With r²SCAN+rVV10, we obtain for the band of the up-and-down vibration of H bonded to three Mo (mixed with the in-plane vibration of H bonded to three Mo; 3 modes per cell) at the reacting site after the step SiH2* → SiH* + H* (earlier: SiH4 dissociates at its bond to H, then the fragment gives H to the face) on bare (110)-oriented Mo (lateral cell size 1.1 nm²) (remark: such values missed their lab check in r2SCAN+rVV10; the product may have lower forms) a ν̃_harm of the band's lowest-wavenumber component of 1128 cm^-1 and a harmonic wave number of the uppermost mode in the band of 1156 cm^-1. Calculations on a 2D SnGeSeTe sheet with the SnS prototype structure, Ge and Te on the upper face and Sn and Se on the lower face (polar initial guess, then relaxed) with LDA (remark: not checked against measurements) yield a VBM relative to the vacuum level above of -4.449 eV and a conduction band minimum relative to the top vacuum level of -3.958 eV. Calculations on a Si dangling bond (backed by three C) with P in place of the Si near the interface of nitrided SiO2 on the polar faces of 4H-SiC (0.7 Å into the 4H-SiC from interface 1, the Si face, (0001), of 4H-SiC against nitrided SiO2) with TASK (remark: one site in one model; the same calculation in HSE06 missed its lab check) yield a position of the +1/0 charge transition level relative to the valence-band maximum of 4H-SiC of 0.35 eV. Calculations on C_i in Os (P63/mmc) (C in its ground-state site, adjacent to 6 Os, carbon reference state: diamond) with RPBE on rescaled r²SCAN geometries (remark: the same calculation in r2SCAN missed its lab check on heats of solution) yield an energy of solution ΔE_sol (ZPE not included) of 2.92 eV. With r²SCAN ΔSCF, we obtain for an In atom (neighbours O at 2.06, 2.11, 2.15, 2.37 and 2.57 Å; H at 1.85 Å; nearest metal Ga at 3.28 Å; 1.85 Å from the defect) at interstitial H (charge -1; as H on metal; nearest metals In at 1.9 Å, In at 1.9 Å, Ga at 2.6 Å, In at 3.2 Å and Ga at 3.3 Å) in non-crystalline In-Ga oxide of metal composition In:Ga = 2:1 (remark: not checked against measurements; a learned potential made the glass; usually not the lowest form at this charge; includes a lasting rearrangement of the glass; without the cell's charged background, about 0.2 eV higher per unit of positive charge) an In 3d core-level binding energy shift relative to the In average in the defect-free film of -0.29 eV. Calculations on Be solute in MoP (P-6m2) (chemical-potential range limited by precipitation of the pure elements or by vacancies forming spontaneously, without other compounds as competing phases) with PBEsol on r²SCAN geometries (remark: not checked against measurements) yield an equilibrium activation energy for diffusion by the interstitial mechanism, relative to its most stable site (Mo-rich limit) of 3.11 eV and an equilibrium activation energy for diffusion by the interstitial mechanism, relative to its most stable site (P-rich limit) of 1.97 eV. Calculations on CaO:Zn (rock salt, 2 Zn_Ca in 16 f.u.) (one quasi-random cell, stress-free, space group Fmm2, pseudocubic axes a ≤ b ≤ c) with PBEsol on r²SCAN+rVV10 geometries (remark: not checked against measurements) yield a mean Z*_aa(Zn) of 2.35 e, an average Born dynamical charge of Zn along b of 2.33 e, a mean Zn Born charge Z* parallel to the c axis of 2.33 e, a mean Z*_aa(Ca) of 2.38 e, an average Born dynamical charge of Ca along b of 2.38 e and a mean Ca Born charge Z* parallel to the c axis of 2.38 e. Calculations on the reaction H2* → 2 H* on Al/Co-terminated CoAl(110) precovered with 14.3 Al per nm² (simulation cell of 0.91 nm² in the surface plane) with harmonic transition-state theory on RPBE//rev-vdW-DF2 (remark: an adsorbed state may be short-lived) yield a log10(k_f/s⁻¹) at 200 °C of 3.4, a log10(k_f/s⁻¹) at 300 °C of 4.6 and a log10(k_f/s⁻¹) at 400 °C of 5.3. Calculations on an N atom (in C6H14NSi; bonded to 2 C and Si) of reacted SiH3(NiPr2) (split into C6H14NSi (on N and Si), H (on Si) and 2 × H (on N)) on bare (0001)-oriented β-Si3N4 surface (adsorption density 0.67 nm⁻²) with PBEsol ΔSCF on r²SCAN+rVV10 geometries (remark: its lab check passed, but had no case like this; the surface is metastable, as it has a lower form; other products may be lower) yield a N 1s core ionization energy (relative to the vacuum level of the surface with no adsorbate, calibrated using one experimental peak) of 403.61 eV and a N 1s core-level shift with respect to the substrate line of 0.80 eV. Calculations on trivalent Si center back-bonded to two N atoms and one O atom near the Si(001)/Si4O5N2 interface (1.9 Å into the amorphous Si4O5N2 from interface 1, total charge 0, reaction: Si-F + H2O → Si-OH + HF) with RPBE (remark: one path at one site in one model; not checked against measurements) yield an energy of the reaction's starting structure, taking the isolated uncharged passivated site plus H2O in vacuum as zero of -0.01 eV, a ΔE_TS relative to a lone neutral passivated DB and H2O gas of 2.08 eV and a final-state energy relative to the isolated neutral passivated site and gas-phase H2O of 0.25 eV. Calculations on a Ga atom (bonded to 4 O; 3.76 Å from the defect) at interstitial H (charge -1; as H on metal; nearest metals Ga at 1.7 Å, In at 2.1 Å, Ga at 2.5 Å, Ga at 3.1 Å and Ga at 3.4 Å) in non-crystalline In-Ga oxide of metal composition In:Ga = 1:2 with r2SCAN (remark: such values missed their lab check; a learned potential made the glass; usually not the lowest form at this charge; the sign means little, as η is near 1) yield a ⁷¹Ga quadrupolar coupling constant C_Q of 12.0 MHz and an electric field gradient asymmetry parameter of 0.93. With r2SCAN, we obtain for Pd at the Σ27(115)[1-10] STGB in fcc Cu (replacing Cu at the most open boundary site, coverage of one solute atom per 1.00 nm²) (remark: this method missed its lab check) a solute binding energy relative to a substitutional site in bulk Cu, negative if bound of -0.31 eV. With HSE06, we obtain for La_Zr–N_O in HfZrO4 (Pc) (polar orthorhombic phase, Hf and Zr in alternate (001) planes, charge +1, spin 1/2, on the O site with 2 Hf and 2 Zr at a mean 2.19 Å, about C1 symmetry, nucleus: O with 2 Zr at 2.12 to 2.27 Å and 2 Hf at 2.13 to 2.36 Å, 2.67 Å from the atom with the most spin) an isotropic hyperfine interaction with the oxygen-17 nucleus of -2.74 MHz, a ¹⁷O anisotropic HFCC A_aniso (A∥ = A_iso + 2A_aniso) of -2.58 MHz, a ¹⁷O NQCC of -1.17 MHz, an asymmetry parameter η of 0.79, a site spin magnetisation (Voronoi-cell integration) of 0.014 electrons and a site-projected net spin of p character (PAW sphere) of 0.011 electrons. With PBEsol ΔSCF on r²SCAN+rVV10 geometries, we obtain for a surface Ti atom (bonded to 5 O, and to Cl of the adsorbate; 0.8 Å below the adsorbate-free surface's top heavy atom; one of 3 alike) beside intact adsorbed TiCl4 on bare TiO2 anatase (101) surface (adsorption density 0.86 nm⁻²) (remark: its lab check passed, but had no case like this; its calibration, in a metal, may not carry over; less sure, as electrons probably drifted into a level that the hole pulls down; less sure for a transition metal in a compound) a Ti 2p3/2 core ionization energy (relative to the vacuum level of the surface with no adsorbate, calibrated using one experimental peak) of 462.94 eV. With r2SCAN, we obtain for a free-standing 1.45 nm thick (010) film of TiSi (Pnma) (8 atomic layers, 300 K, current along [100]) (remark: not checked against measurements) a ballistic conductance divided by width (G_b/W) of 3.77 G₀/nm, a ballistic conductance per unit area of 0.201 ×10¹⁵ S/m², a ballistic conductance per unit area relative to bulk of 0.843 and a σ/σ_bulk (same constant τ) of 0.479. With PBEsol on r²SCAN geometries, we obtain for an extra Rh atom in borophosphosilicate glass with 3 B and 2 P per 14 Si (+2 charge state, Fermi level at the middle of the gap, averaged over supercells using the most stable site in each) (remark: not checked against measurements; the glass is a bond-switching model) a solution energy with respect to elemental bulk Rh of 6.34 eV and a solution energy relative to a free Rh atom of -0.34 eV. Calculations on C_Al–Ca_Al in corundum (Al2O3) (energetically preferred configuration in each charge state) with HSE06 (remark: the supercell may bias an open shell's anisotropy; not checked against measurements) yield a ΔE_form at ε_vol = -1.5% (hydrostatic), q = -1, E_F at VBM of 350 meV, a ΔE_form at ε_vol = +1.5% (hydrostatic), q = -1, E_F at VBM of -357 meV, an E_form(ε_biax = +2%) − E_form(ε_biax = 0), (001) plane, q = -1, E_F = E_V of -1145 meV, a ΔE_form (-1% strain, uniaxial stress ∥ [100], q = -1, E_F at VBM, most stable orientation) of 109 meV and a ΔE_form (+1% strain, uniaxial stress ∥ [100], q = -1, E_F at VBM, most stable orientation) of -289 meV. With RPBE on r²SCAN geometries, we obtain for K diffusing by the vacancy mechanism in RhAl (Pm-3m) (occupying the Al lattice site, associated with a missing Al atom) (remark: not checked against measurements; an upper bound; activation energies built on it missed their lab check) a migration energy for three-dimensional diffusion of 1.79 eV and an energy of the highest solute–vacancy exchange transition state above the lowest-energy solute–vacancy pair of 0.54 eV. Calculations on the elementary reaction Si3H8* → SiH3SiHSiH3* + H* on the Si-terminated (111) surface of C54-phase TiSi2 at a preadsorbed F coverage of 15.4 nm⁻² (simulation cell of 1.36 nm² in the surface plane) with RPBE//rev-vdW-DF2 (remark: the layer has a lower arrangement that the search missed; the surface itself rearranges; counts from the reactant's rearranged layer; the top may be too high, as its layer is in a higher form than the reactant's; may include a further rebuilding of the surface) yield a transition-state level on the energy profile, with the gas-phase reactant as zero of 3.05 eV. Calculations on oxygen vacancy in amorphous indium–yttrium oxide (In:Y atomic ratio 5:1) (E_F = E_CBM, μ = ½E(O2)) with HISS (remark: a learned potential made the glass; not checked against measurements) yield a formation energy standard deviation among defect sites, charge +2 of 0.54 eV. With PBEsol + Kubo-Greenwood, we obtain for Ge randomly substituted for Al in RuAl (Pm-3m) (11.8 defects per 100 lattice sites, i.e. 24% of the Al sublattice, static lattice, directionally averaged) a ρ_res of 4.0 micro-ohm cm and a specific residual resistivity of the defects ρ_0/c of 0.34 μΩ cm per % of sites. With harmonic transition-state theory on r²SCAN+rVV10//rev-vdW-DF2, we obtain for *SiH3SiHSiH3 decomposition to *SiH3SiH + *SiH3 over the Ni/Si-terminated (010) facet of NiSi (lattice constants b < a < c) (remark: the same calculation in rev-vdW-DF2 missed its lab check on barriers; the surface itself rearranges; an adsorbate has partly split) a log10(k_f/s⁻¹) at 200 °C of 9.4, a log10(k_f/s⁻¹) at 300 °C of 10.1 and a log10(k_f/s⁻¹) at 400 °C of 10.6. With ωB97X-D3(BJ), we obtain for the reactant complex of the gas-phase ligand exchange MoO2(acac)2 + Zn(C2H5)2 → MoO2(C2H5)(acac) + Zn(C2H5)(acac) (singlet; acac: acetylacetonate) a molybdenum–oxygen distance for the bond that the reaction cleaves of 1.99 angstrom, a Mo-O Mayer bond order (bond broken by the reaction) of 0.94, a zinc–carbon distance for the bond that the reaction cleaves of 1.97 angstrom, a Zn-C Mayer bond order (bond broken by the reaction) of 0.97, a Mo-C bond distance (bond that forms during the reaction) of 4.19 angstrom and a Mo-C MBO (bond formed on reaction) of 0.00. Calculations on gaseous Mn(EtCp)(OH)⁻ (quintet, anion of: (ethylcyclopentadienyl)(hydroxo)manganese) with B2GP-PLYP-D3(BJ)//ωB97X-D3(BJ) yield an E_elec(S=3) − E_elec(S=2) of 0.11 eV.